The reaction Hf-O-H* + Hf(NMe2)4 → Hf-O-Hf(NMe2)3* + HNMe2 (next cycle's ligand exchange; following O-H* + HfCl4 → O-HfCl3* + HCl and then O-HfCl3* + H2O → O-HfCl2(OH)* + HCl and then O-HfCl2(OH)* + H2O → O-HfCl(OH)2* + HCl and then O-HfCl(OH)2* + H2O → O-Hf(OH)3* + HCl; the grafted Hf is bonded to one O and one OH of the surface) on low-cristobalite SiO2(101) with 4.9 single silanol groups per square nanometre (periodic surface cell, 1.63 nm²) was studied in r²SCAN+rVV10 (remark: not checked against measurements), where its adsorption energy before reaction (negative if bound) equals -2.17 eV and its reaction energy ΔE, separated reactants → separated products, at the most favorable site found equals -1.72 eV.
Within r²SCAN ΔSCF on r²SCAN+rVV10 geometries, a Hf atom (in C9H24HfN3; bonded to 3 N, H and 2 C, and to N of the surface) of the adsorbed product of the step Hf(NEtMe)4 → Hf(NEtMe)3* + NEtMe* on bare β-Si3N4(0001) (coverage 0.67 per nm²) (remark: not checked against measurements; the surface is metastable, as it has a lower form; the product may have lower forms; less sure, as electrons probably drifted into a level that the hole pulls down; less sure for a transition metal in a compound) is found to have a Hf 4f7/2 core-level shift with respect to Hf bound to 4 N in gas-phase TEMAH of 2.60 eV and a final-state (screening) part of the Hf 4f7/2 shift (relative to Hf bonded to 4 N in gaseous Hf(NEtMe)4) of -1.12 eV.
a shorted capacitor of polar (Pca21) Hf0.5Zr0.5O2 (001) between W(110) electrodes (8 cation planes thick, ordered alloy, bcc W strained to fit the film, abrupt single-domain model, polarization counted from cubic fluorite, with 1/2 F added for each outermost cation at its top interface, polarized away from the top interface, planes counted from the interface that the polarization points away from) was studied in r²SCAN+rVV10 (remark: not checked against measurements), where its LDOS at E_F (cation plane 7) equals 0.0079 per eV per cation and its LDOS at E_F (cation plane 8) equals 0.21 per eV per cation.
Within r²SCAN-D4//ωB97X-D3(BJ), the gas-phase dissociative ionization e⁻ + Ru(C2Me2)(CO)3 → Ru(C2Me2)(CO)2 + CO⁺ + 2 e⁻ (C2Me2: 2-butyne) (remark: not checked against measurements) is found to have a thermochemical reaction threshold ΔE(0 K) of 15.49 eV.
Within HSE, a Zn–H defect pair (Zn_Ga–H_i) in InGaZnO4 (P2/m, No. 10) (Ga and Zn ordered in rows, charge +1, spin 1/2, about C1 symmetry, nucleus: O with 1 Ga at 1.94 Å and 2 Zn at 2.05 to 2.06 Å, with the most spin) is found to have a p-projected spin magnetization within the atom's PAW sphere of 0.614 electrons.
Within ωB97X-D3(BJ), gaseous C2H3Cl⁺ (doublet, cation of: chloroethylene) is found to have a Hirshfeld charge of the CH2 group of 0.41 e, a Hirshfeld charge of the CH group of 0.26 e, a Cl partial atomic charge (Hirshfeld) of 0.33 e, a spin population (Hirshfeld) of the CH2 moiety of 0.49, a spin population (Hirshfeld) of the CH moiety of 0.22 and a net Hirshfeld spin population at the Cl site of 0.29.
Within r²SCAN+rVV10//rev-vdW-DF2, the reaction NH3* + I* → NH2* + HI* on Si-terminated IrSi(011) (axes b < a < c) (remark: not checked against measurements) is found to have a reaction energy with each species adsorbed separately of 1.52 eV.
the third intermediate in the aqueous cleavage of the Si-N bond of Si(NH2)2F-NHSiH3 (a cluster model of silicon nitride) by water (helped by NH3) (3 further explicit waters, etchant at 1 mol/L, associative path; at this point: adduct) was studied in B3LYP-D4/C-PCM, where its distance between the central Si and the leaving N equals 1.745 Å, its new Si–O bond length equals 1.629 Å and its angle between the newly bound group and the leaving group at the reaction center equals 121 °.
[Co(SO3)(H2O)5] dissolved in water (octahedral, quartet, ligand bound by 1 O; ligand, in any protonation state: sulfite) was studied in ωB97M-V/SMD//B3LYP-D4 with 12 explicit outer waters, where its total IAO charge on the outer water molecules equals -0.04 e.
Within r²SCAN, V_N near the Si3N4/GaN interface on the polar faces of GaN (1.4 Å into the GaN from interface 1, the Ga face, (0001), of GaN against Si3N4, total charge +1, reaction: the N vacancy + H2 → 2 H on its cations) (remark: one path at one site in one model; the start is hardly a minimum; only H's modes are counted, with one too many at the saddle; not checked against measurements) is found to have a ZPE correction to the forward barrier (H) of -0.027 eV, a ZPE correction to E_a,fwd with D in place of H of -0.019 eV, a ΔZPE‡_rev (H) of 0.030 eV, a zero-point correction to the reverse barrier with deuterium of 0.021 eV, a ΔE_ZPE (reaction, H) of -0.057 eV and a ΔZPE of reaction for D of -0.040 eV.
HCHO* dissociation to CH2* + O* at the (111) surface of iridium was studied in rev-vdW-DF2, where its TS C···O distance (bond cleavage) equals 2.16 Å, its transition-state imaginary-mode wavenumber with immobile slab atoms, sign dropped equals 359 1/cm, its net atomic Bader charges summed over the adsorbate in the transition state equals -0.67 e and its zero-point energy contribution to the forward activation barrier equals -0.09 eV.
An O atom (in C2H5O2; bonded to C, and to Si of the surface) of reacted acetic acid (turned into C2H5O2 (with H from the slab, on Si)) on Si(110) surface with each outermost Si atom capped by one H atom (surface coverage 0.80 nm⁻²) was studied in r²SCAN+rVV10 (remark: other products may be lower), where its interatomic distance between bonded O and C atoms equals 1.42 Å, its interatomic distance of the O-Si bond (adsorbate to substrate) equals 1.67 Å and its height h above the top non-H atom of the adsorbate-free slab equals 1.2 Å.
hcp Pb (P63/mmc, No. 194) was studied in r²SCAN + Boltzmann transport (remark: the phonons aren't converged; the lattice has imaginary phonons at 295 K in one or more functionals; the mean free path is too short for Boltzmann transport to be reliable), where its EMFP at 295 K, ∥ a (ρλ product / phonon-limited resistivity) equals 3.27 nm, its EMFP at 295 K, ∥ c (ρλ product / phonon-limited resistivity) equals 3.14 nm, its a-axis electron mean free path at 295 K (current-weighted average) equals 3.74 nm and its c-axis electron mean free path at 295 K (current-weighted average) equals 3.90 nm.
Mg at an interstitial site in ordered Sc0.125Al0.875N (Cm, No. 8) (chemically ordered alloy) was studied in HSE (remark: this charge state isn't settled), where its nearest-neighbor Mg-N distance (charge state +2) equals 2.00 Å, its nearest-neighbor Mg-N distance (charge state +1) equals 2.03 Å, its nearest-neighbor Mg-N distance (charge state 0) equals 2.00 Å, its nearest-neighbor Mg-N distance (charge state -1) equals 1.99 Å and its nearest-neighbor Mg-N distance (charge state -2) equals 1.99 Å.
gaseous CH2BrI (name: bromoiodomethane) was studied in r²SCAN-D4//ωB97X-D3(BJ) (remark: this method's mean absolute error is over its lab check's limit), where its vertical ionization energy equals 9.37 eV.
Within PBEsol + Boltzmann transport with a constant mean free path, LaRuSi3 (I4mm, No. 107) (at the r2SCAN equilibrium geometry) (remark: the same calculation in r2SCAN missed its lab check) is found to have an ordinary R_H at 295 K (H ∥ a, low-field limit, negative if electron-like) of 1.05 ×10⁻¹⁰ m³/C, a 295 K low-field ordinary Hall coefficient (B along c, electrons negative, holes positive) of 1.66 ×10⁻¹⁰ m³/C and an orientationally averaged weak-field ordinary Hall coefficient at 295 K of 1.25 ×10⁻¹⁰ m³/C.
Within r²SCAN+rVV10 on rev-vdW-DF2 geometries, an ordered monolayer of the sulfonic acid C10H5F17O3S (R-SO3H → RSO3* + H*, R = 1H,1H,2H,2H-perfluorodecyl, H* on a surface anion) on clean (-111) surface of monoclinic HfO2 (grafting density 2.29 molecules/nm², 1 per simulation cell) (remark: not checked against measurements) is found to have a ΔE_rxn per molecule (vs uncoated surface + gas, negative if favourable) of -4.23 eV.
An As-for-Al substitution in alpha-Al2O3 (R-3c, No. 167) (charge -1, spin 1/2, about C3 symmetry, nucleus: Al with 6 O at 1.85 to 1.99 Å, 4.63 Å from the atom with the most spin, mean of 3 alike) was studied in PBEsol on HSE06 geometries (remark: the isotropic part lacks core polarization), where its ²⁷Al isotropic hyperfine coupling constant equals 4.62 MHz and its b(²⁷Al) = (A_∥ − A_iso)/2 equals 0.45 MHz.
w-Al0.75Sc0.25N with Be at 18.8% of the metal sites and charge-balancing vacancies at 6.25% of the N sites (no applied stress, one SQS realization with cell contents Al27Sc12Be9N45, uniformly poled (one domain)) was studied in r²SCAN (remark: not checked against measurements), where its piezoelectric constant e33 equals 2.51 C m⁻², its piezoelectric constant e31 equals -0.60 C m⁻², its piezoelectric constant e15 equals -0.10 C m⁻² and its e31,f equals -2.26 C m⁻².
Within ωB97M-V/SMD//B3LYP-D4, rupture of the silicon–oxygen bond of the low-k organosilicate model compound Si(CH3)2(OH)-OH by the combined action of HF and H3O⁺ in an aqueous medium (with 3 extra waters treated explicitly, 1 mol L⁻¹ preassembled etchant, direct pathway involving no adduct) (remark: this method missed its lab check) is found to have a relative electronic energy of the pre-reactive complex (separated reactants set to zero) of -46.1 kJ mol⁻¹, an electronic energy of the transition state relative to the separated reactants (Si-F forms, Si-O breaks and 3 H transfers) of -5.3 kJ/mol and an E_el(product complex) − E_el(separated reactants) of -77.2 kJ mol⁻¹.
N on O's site next to interstitial H in HfSiO4 (I41/amd) (charge -1, spin 1/2, about C1 symmetry, nucleus: O with 1 Si at 1.61 Å and 2 Hf at 2.18 to 2.19 Å, 2.19 Å from the atom with the most spin) was studied in HSE (remark: this charge is never the stable one; the sign means little, as η is near 1), where its ¹⁷O quadrupolar coupling constant C_Q equals -2.71 MHz and its EFG asymmetry (V_xx − V_yy)/V_zz equals 0.99.
Within TASK, Al on In's site near the interface of amorphous Al2O3 on bixbyite In2O3(001) (6.6 Å into the bixbyite In2O3 from interface 1) (remark: one site in one model; one charge is only metastable; the same calculation in HSE06 missed its lab check) is found to have a +1/0 transition level above the VBM of bixbyite In2O3 of -0.09 eV.
Within r²SCAN molecular dynamics, the recoil ejection of C from the surface of bare 4H-SiC(11-20) (outermost C atom with 3 C-Si bonds to the surface, 10.97 eV recoil along the outward surface normal, 1.07 nm² cell, 0 K, single trajectory) is found to have an elevation of C relative to its starting height at an elapsed time of 4.13 fs of 0.54 Å, an elevation of C relative to its starting height at an elapsed time of 8.68 fs of 1.07 Å, an elevation of C relative to its starting height at an elapsed time of 13.15 fs of 1.51 Å, an elevation of C relative to its starting height at an elapsed time of 19.85 fs of 2.02 Å, an elevation of C relative to its starting height at an elapsed time of 27.96 fs of 2.51 Å and an elevation of C relative to its starting height at an elapsed time of 39.42 fs of 3.02 Å.
single Au atom on free-standing monolayer 1H-WSe2 with one Se of the top layer substituted by O (adsorbed state for incidence from below) was studied in r²SCAN+rVV10 (remark: this method missed its lab check), where its atom height above the monolayer mid-plane equals -3.96 Å.